Calculated properties

* MgFeSn2O6 (P1): r²SCAN+U density 5.97 g/cm³, energy above competing phases 19 meV/atom
* hexagonal Co19P12Y5 (No. 189): r2SCAN meta-GGA density 7.15 g/cm³, energy above competing phases 1 meV/atom, cohesive energy 5.03 eV/atom, states at Fermi level 0.32 per eV per atom
* monoclinic HfPa5 (No. 12): r2SCAN meta-GGA density 15.32 g/cm³, energy above competing phases 32 meV/atom, cohesive energy 6.34 eV/atom, states at Fermi level 1.75 per eV per atom
* tetragonal Sc5Si2Te (No. 140): r²SCAN+rVV10 density 4.14 g/cm³, energy above competing phases 43 meV/atom, cohesive energy 5.01 eV/atom, states at Fermi level 0.73 per eV per atom
* DyZn5 (P6/mmm): r2SCAN meta-GGA density 8.22 g/cm³, energy above competing phases -5 meV/atom, states at Fermi level 0.29 per eV per atom
* L21 AlCu2Ti: r2SCAN meta-GGA density 6.27 g/cm³, energy above competing phases -21 meV/atom, cohesive energy 4.35 eV/atom, states at Fermi level 0.40 per eV per atom
* monoclinic BiSe2 (No. 12): r²SCAN+rVV10 density 7.30 g/cm³, energy above competing phases 15 meV/atom, cohesive energy 3.00 eV/atom
* monoclinic LaMoO4 (No. 14): r²SCAN+rVV10 density 6.25 g/cm³, energy above competing phases 68 meV/atom, cohesive energy 6.49 eV/atom